Simulation summary

formula; symmetry; case; method; remark; result
RbYS2; #166; -; r2SCAN; -; "density 3.61 g/cm³; energy above competing phases -200 meV/atom; cohesive energy 4.85 eV/atom"
CdTe:As (N_As = 10^17.6 cm⁻³, T_growth = 500 °C, anion share = 0.1); -; -; HSE (33% exact exchange) with PBEsol spin-orbit shift; -; acceptor level 0.0821 eV
sodium bismuth sulfide (NaBiS2); #166; -; r2SCAN; -; net magnetic moment 0.0 μB per atom
GdAlSi; #187; -; r2SCAN; -; formation energy -0.6 eV per atom
K3YI6; #146; -; r2SCAN+rVV10; -; net magnetic moment 0.0 μB per atom
K2Zr11NbTe8; #38; -; r2SCAN; -; "density 6.33 g/cm³; energy above competing phases 41 meV/atom; cohesive energy 4.86 eV/atom; states at Fermi level 0.54 per eV per atom"
orthorhombic iron ditelluride; -; (010) surface plane, nonmagnetic calculation; r2SCAN+rVV10; -; work function 4.9 eV
Th2Rh2Pb; #65; -; r2SCAN; -; formation energy -0.9 eV per atom
BaLa3Ga6; #38; -; r2SCAN; -; "density 5.94 g/cm³; energy above competing phases 39 meV/atom; cohesive energy 3.78 eV/atom; states at Fermi level 0.52 per eV per atom"
Li6Al2GeO8; #2; -; a learned potential, on a structure that the potential relaxed and DFT didn't; -; "volume by a learned potential, on a structure that it relaxed and DFT didn't 9.93 Å³ per atom; formation energy by a learned potential, on a structure that it relaxed and DFT didn't -2.634 eV per atom; energy above rivals by a learned potential, on a structure that it relaxed and DFT didn't 44 meV per atom"
InSiS3; #12; -; HSE06+D3; -; formation energy -0.7 eV per atom
BaNiN; #62; -; r2SCAN; -; "largest atomic moment 0.50 μB; magnetisation 0.00 T; size of the spin polarisation at Fermi level 0.0 %; lead of parallel spins over the best other order -18 meV per magnetic atom"
PaPt2In; #225; (110) surface plane; PET-MAD, on a structure that it relaxed and DFT didn't; -; adsorption energy of H by a learned potential, which relaxed the structure -0.11 eV
EuSi2F; #166; -; r2SCAN; -; volume 20 Å³ per atom
BaPt2As2; P4/nmm; (100) surface; r2SCAN; -; work function 3.6 eV
CeNiGe; Pnma; -; r2SCAN; -; formation energy -0.7 eV per atom
Tc3As7; #229; (211) surface plane; r2SCAN; -; work function 4.8 eV
GaAs:Zn (N_Zn = 10^18.45 cm⁻³, T_growth = 900 °C, anion share = 0.4); -; -; VASP (PBEsol with hybrid band edges); -; "log10 of the holes per cm³ 18.45; log10 of the compensating charge per cm³ 14.63; supersaturation -0.709 eV"
BaAgSF; #129; -; r2SCAN; -; calculated band gap 1.9 eV
zinc-doped GaSb with a dopant concentration of 10^19.82 cm⁻³, annealed at 450 °C after growth at 600 °C, an anion share of 0.7 and a hydrogen partial pressure of 10^−1 bar; -; -; VASP (PBEsol); -; "log10 of the holes per cm³ 19.82; log10 of the compensating charge per cm³ 14.46; supersaturation -0.532 eV"
LiMgPdSb; #216; (110) surface plane; r2SCAN+rVV10; -; surface energy 0.7 J/m²
LaNi2; #191; -; PBE; -; "largest atomic moment 0.12 μB; magnetisation 0.04 T; size of the spin polarisation at Fermi level 18 %; lead of parallel spins over the best other order 0.2 meV per magnetic atom"
H2O on the +2%-strained LiCl(001) surface; -; -; PBE-D3; -; "distance from the site 1.98 Å; shift of the vacuum level 0.042 eV"
LaIr2Si2; I4/mmm; (103) surface; r2SCAN; -; surface energy 1.6 J/m²
Bi solute in Ag under −1.5 GPa at T = 410 °C; -; -; PBEsol barriers and modes in the five-frequency model; positive pressure is hydrostatic tension; log10 of the solute's D in cm²/s -14.10
C11H6O10; #14; -; r2SCAN; -; "density 1.55 g/cm³; energy above competing phases 91 meV/atom; cohesive energy 5.46 eV/atom"
GaSb, doped with 10^19.8 cm⁻³ Be, grown at 700 °C with anion share 1 and 10^−1 bar of hydrogen, annealed at 400 °C; -; -; HSE (33% exact exchange) with PBEsol spin-orbit shift; -; acceptor level 0.0107 eV
Si: the Si(001) surface with 1 As, 2 Cl and 2 H added, structure bedc85; -; -; our DFT code (PBEsol); -; energy from the start -0.01 eV
RbBiO2; #15; -; r2SCAN+rVV10; -; "density 6.62 g/cm³; cohesive energy 3.78 eV/atom"
lithium tetrachlorozincate (Li2ZnCl4); #139; -; r2SCAN; -; calculated band gap 3.9 eV
4H-SiC:Al,Ge ([Al] = 10^20.2 cm⁻³, [Ge] = 10^19.8 cm⁻³, growth temperature 2075 °C, anion share 0.9); -; -; HSE06 with charged-cell correction; -; acceptor level 0.213 eV
Pd/Pt(111) at +0.5% strain, 400 °C; -; -; RPBE; -; "d-band centre -1.82 eV; lowest exchange energy with the second layer -0.04 eV; CO adsorption energy -1.54 eV"